Compound & Space group & Method & Result \\
\hline
Hg2(HF2)F3 & Cmcm, No. 63 & r²SCAN & formation enthalpy -1.52 eV/atom \\
HfTa2Se4S2 & Pm, No. 6 & r2SCAN+rVV10 & K0 46 GPa \\
C18H16Cl2N2O10 & P-1, No. 2 & r2SCAN+rVV10 & n-type DOS effective mass 5.6 m₀; Nc at room temperature 3.4e+20 per cm³; gap to the next-higher conduction band 0.22 eV; hole density-of-states effective mass 21 m₀; valence band effective density of states Nv at room temperature 2.4e+21 per cm³; energy separation between the two highest valence bands 0.73 eV \\
technetium heptoxide (Tc2O7) & Pbca, No. 61 & r2SCAN+SOC & r²SCAN bandgap including SOC 2.99 eV \\
C17H16AgClN2 & P-1, No. 2 & r2SCAN+rVV10 & formation enthalpy -0.03 eV/atom \\
Na3LiZnTeO6 & C2, No. 5 & r²SCAN & per-atom electron population of the occupied Zn(3d) states 9.9; Zn 3d-band center vs. VBM (occupied states) -4.04 eV; per-atom electron population of the occupied Te(5s) states 0.7; Te 5s-band center vs. VBM (occupied states) -8.98 eV; per-atom electron population of the occupied Te(5p) states 1.3; Te 5p-band center vs. VBM (occupied states) -5.01 eV \\
francisite-type BiCu3O2(SeO3)2Br & - & r2SCAN+rVV10 & mh* (∥ b) 1.6 m₀; mh* along a 1.9 m₀; effective hole mass along the crystallographic c axis 3.7 m₀ \\
La4NiCu3 & Pm, No. 6 & r²SCAN & V/N 24.1 A^3/atom \\